compound; symmetry; functional; log moment slope with log volume; hydrostatic bulk modulus [GPa]
La2MnAl3; R-3m; r²SCAN; 0.48; 64.7
Ti2Pd2InGa; P-6m2; r²SCAN; 2.83; 134